DFT results

a MgZnS2(102) slab [I-42d, No. 122] was studied in r²SCAN, where its surface energy equals 0.60 J/m². CeAg3Te3 [R-3, No. 148] was studied in r2SCAN+rVV10, where its shear modulus equals 14 GPa and its Young's modulus equals 37 GPa.